formula	space group	case	theory	computed VBM–CBM gap [eV]
Ca3HfZr2N6	No. 12	-	DFT-r2SCAN	0.84
Sc3GaO	Pm-3m	-	AM05	0.00
Nb3VS10	No. 6	-	evGW0@r²SCAN	1.17
Mo2WRu3Ni6	C2/m	-	WC	0.00
ordered ZnSe0.125Te0.875	No. 156	-3% biaxial strain in (10-10), no Poisson relaxation	TASK	1.89
Ge2SiN4	No. 74	-2.25% biaxial strain in (001), no Poisson relaxation	DFT-HSE06	3.76
Sc3ZnC	No. 221	-	DFT-HSE06	0.00
Sr2Al3Zn	R-3m	-	DFT-HSE06	0.00
AgCu2SbTe4	No. 121	under 2 GPa pressure	DFT-r2SCAN	0.00
TiNbMoCu5	P4/mmm	-	DFT-r2SCAN	0.00
TiZn2Si	No. 123	+2% biaxial strain in (001), no Poisson relaxation	HSEsol	0.00
Mg2Ni3PdAl2	I4mm	-	DFT-HSE06	0.00
InAl3P2As2	P-4m2	-1% uniaxial strain along [110]	DFT-HSE06	1.96
ordered Mg0.5Zn0.5MoN2	No. 164	-	PBEsol+DMFT	1.05
InGa3Al3Sb7	No. 160	-	DFT-HSE06	0.66
ordered In0.125Al0.875As0.625P0.375	No. 160	-	OFR2	0.87